Calculated properties

crystal & space group & case & method & result \\
\hline
tetragonal TiTaW$_2$Mo$_4$ & P4/mmm & +2.25% (001) biaxial strain, out-of-plane dimension fixed & EAM (force field) & energy relative to the unstrained cell 27.77 meV/atom; mean in-plane stress, positive in tension 11.53 GPa \\
trigonal ScIn$_2$BN$_4$ & P3m1 & - & r2SCAN & lowest optical phonon at the zone centre (negative if imaginary) -333.6 cm⁻¹ \\
wadsleyite (Mg2SiO4) & Imma & - & PBEsol & mean electron mass 0.39 m_e \\
orthorhombic TiHf$_2$NbO$_8$ & Cmmm & - & PBEsol & lattice constant a 6.699 Å; lattice constant b 6.762 Å; lattice constant c 6.218 Å; density 7.378 g/cm³; mean distance to the nearest neighbour 2.013 Å; shortest distance from Hf to its first shell of neighbours 2.045 Å \\